Computed values

| crystal | symmetry | case | theory | remark | result |
|---|---|---|---|---|---|
| vacancy-ordered double perovskite cesium hafnium bromide | Fm-3m | (111) face, film thickness 12.4 Å | r2SCAN | - | EA 2.78 eV |
| Sc3HfCu2 | P4mm | - | r2SCAN | - | minimum optical phonon frequency ω_min at the Γ point (imaginary modes negative) 73.53 cm^-1 |
| UOS (uranium oxysulfide) | P4/nmm | - | HSE06 | doubtful | calculated band gap 0.34 eV |
| BaN3Cl | P21/m | (010) face, film thickness 4.4 Å | r2SCAN | - | specific surface energy 0.30 J m⁻² |
| MgPtAs | F-43m | (110) surface, 6.4 Å film | vdW-DF-cx | doubtful: it includes the strain energy of another functional's geometry | specific surface energy 1.14 J m⁻² |
| Ta6WMo5 | Immm | (001) face, film thickness 6.8 Å | EAM (force field) | - | specific surface energy 2.11 J m⁻² |
| MnCr2GeSe6 | R3 | neutral Cr monovacancy (site 1 of 2), 30-atom cell, chemical potentials of the pure elements | PBEsol | - | formation energy E_f 1.26 eV |
| CdInAsS | R3m | Cu replacing Cd, substitution level 1/7 | PET-OMat-S (machine-learned potential) | - | substitution energy E_sub 1.08 eV |
| NbSn3S8 | - | Sb replacing Nb in a sheet, substitution level 1/4 | HSE12 | - | calculated widest band gap in the vicinity of the Fermi level 0.935 eV; calculated energy gap between occupied and unoccupied states 0.580 eV |
| Sr3Pd4Bi2Sb2 | P-3m1 | neutral Pd monovacancy (8-fold site), 44-atom cell, chemical potentials of the pure elements | MS-PBEl | doubtful: it includes the strain energy of another functional's geometry | formation energy E_f 0.59 eV |
| Ti4Nb2Mo | P-1 | - | r2SCAN | - | V/N 17.1 Å³ per atom |
| PtPdNi4 | F-43m | neutral H interstitial, 24-atom cell, chemical potentials of the pure elements | r2SCAN | - | formation energy E_f 0.25 eV |
| FeAlF6 | P-31c | neutral Al-on-Fe antisite defect, 48-atom supercell | r2SCAN+rVV10 | - | total magnetic moment per cell 25 Bohr magnetons; largest local spin magnetic moment μ_spin 4.208 Bohr magnetons |
| MgCd2SSe2 | Immm | - | r2SCAN | - | a-axis lattice constant 3.922 Å; unit-cell parameter b 5.541 Å; lattice constant c 11.80 Å |
| Nb2V3Al | R-3m | Hf replacing vanadium, substitution level 1/12 | PET-OMAD-S (machine-learned potential) | - | substitution energy E_sub 0.92 eV |
| GaF3 (gallium fluoride) | - | thin (10-10)-oriented layer, ~7 Å thick, outermost F replaced by Cl | LDA | - | EA 4.78 eV |